Calculated properties

[r²SCAN] low-density a-InGaZnO4 (ρ = 4.75 g/cm³), O atom (bonded to 2 In and 1 Ga; 3.57 Å from the defect) at an O vacancy holding two H (charge +2; as one H on metal and a hydroxyl; the missing O was bonded to 1 In, 1 Ga and 1 Zn; nearest metals Ga at 1.8 Å, In at 2.1 Å, Zn at 2.6 Å, Ga at 3.1 Å and Zn at 3.8 Å) (remark: not checked against measurements; a learned potential made the glass; without the cell's charged background, about 0.2 eV higher per unit of positive charge; with the core hole its sign may differ): initial-state O 1s binding-energy shift (relative to its element's mean in the defect-free film) = 0.59 eV, initial-state O 1s binding-energy shift (relative to the same atom without the defect) = 0.38 eV